Ru(0001) with 1.0 Br/nm² on the terrace, etch step *RuBr + *Br → RuBr2(g) (the Ru is an adatom, and takes Br from the terrace), 1.01 nm² cell by r²SCAN+rVV10 (remark: not checked against measurements) -> energy of reaction to the adsorbed products, desorption energy not included -0.02 eV
BaSnO3 in its perovskite form, (110) film at -2% biaxial strain, space group Imma by DFT-PBEsol (remark: not checked against measurements; functionals give different space groups) -> E(strained) − E(stress-free) 51.1 meV per formula unit, average in-plane stress σ_avg (> 0 for tension) -6.1 GPa
thermal atomic layer deposition of Rh on Rh(111) using RhH(PF3)4, HI and H2, pulsed in that order, doses: 10 Pa for 2 s then 100 Pa for 10 s then 100 Pa for 10 s, with 5 s purges by a mean-field microkinetic model on optB88-vdW//rev-vdW-DF2 (worse than guessing on published processes) (remark: this model missed its lab check; no growth of Rh, with solid Rh2P favoured; that may be false, as this functional puts deposition too far uphill; the precursor alone deposits more if its residues can form a compound) -> net Rh GPC at 400 °C 0.11 atoms/nm²
MoF6 adsorbed on α-cristobalite SiO2(101) with 2.4 OSiMe3 and 2.4 OH per nm², coverage 0.61 per nm², intact by HSE06-D3//r²SCAN+rVV10 (remark: not checked against measurements; one of several forms of this termination) -> adsorption energy, negative when adsorption is favourable -0.37 eV
oxygen vacancy (V_O) close to the interface between amorphous HfO2 and amorphous InGa3Zn2O8, 0.2 Å into the amorphous HfO2 from interface 1 by HISS (remark: one site in one model; shallow levels aren't counted; includes a wider rearrangement of the stack; a lower structure may be missing) -> most stable charge state over the full EF range of the a-InGa3Zn2O8 bandgap 2 e
an isolated pair of neutral Ag and W atoms, lowest electronic state found, head-on collision, by centre-of-mass energy by scalar-relativistic LDA (remark: not checked against measurements) -> distance of closest approach at 300 eV 0.959 Å, distance of closest approach at 1000 eV 0.728 Å, distance of closest approach at 3000 eV 0.536 Å
amorphous Si3N4 surface with 4.3 NH2 nm⁻² and 4.3 NH nm⁻², reaction [C2H3O2]* + WCl5 → Cl* + [C2H3O2]WCl4 at a full inhibitor layer of acetic acid (bound by AcOH + NH2* → C2H3O2* + NH3; 4.3 per nm²), less one molecule per cell,, 1.16 nm² cell, gas at 10 Pa by transition-state theory on r²SCAN+rVV10 (remark: not checked against measurements; its edge-sharing tetrahedra may be unusually reactive; one patch of a glass that a learned potential made; the slab has a lower form; with estimated vibrations) -> base-10 logarithm of the per-site net rate in s⁻¹ at 250 °C, assuming no competing reactions -9.3, base-10 logarithm of the per-site net rate in s⁻¹ at 400 °C, assuming no competing reactions -7.5, base-10 logarithm of the per-site net rate in s⁻¹ at 550 °C, assuming no competing reactions -6.3
the gas-phase dissociative electron attachment e⁻ + HiPr-fmd → (CH3)2CHNHCHNC(CH3)2 + H⁻, parent molecule: N,N'-diisopropylformamidine by r²SCAN-D4//ωB97X-D3(BJ) (remark: not checked against measurements) -> reaction threshold energy from thermochemistry at 0 K 2.63 eV
InGaZnO4 (amorphous, 6.9 surface OH per nm²), C atom (bonded to 2 H, C and Ga; one of 3 alike) of intact adsorbed GaEt3, coverage 0.86 per nm² by r²SCAN ΔSCF on r²SCAN+rVV10 geometries (remark: not checked against measurements; one small patch, and a learned potential made the glass; the surface is metastable, as it has a lower form) -> core-level C 1s binding-energy shift (relative to C bonded to 2 H, C and Ga in gaseous GaEt3) -1.33 eV, initial-state part of the C 1s shift (relative to C bonded to 2 H, C and Ga in gaseous GaEt3) -0.48 eV, final-state (screening) part of the C 1s shift (relative to C bonded to 2 H, C and Ga in gaseous GaEt3) -0.85 eV
gaseous Se(CF3)2⁻, doublet, anion of: bis(trifluoromethyl)selenium by ωB97X-D3(BJ) -> zero point energy (ZPE) 0.695 eV
Al1 Ni1 (space group Pm-3m), Zr diffusion by exchange with a vacancy, on Al's site, paired with a vacancy of Al by RPBE on r²SCAN geometries (remark: not checked against measurements) -> solute–vacancy binding energy (positive = attractive) 0.48 eV
periodically repeated stack of (100)-oriented TiO2 and ZrO2 layers on a common anatase lattice, 1 and 1 cation planes in turn, stress-free, space group P21/m, the ideal anatase cell's axes by DFT (LDA) (remark: the same calculation in PBEsol on the r2SCAN+rVV10 structure missed its lab check) -> ion-clamped dielectric constant in the a direction 5.39, ε^∞_bb 5.52, ε^∞_cc 5.11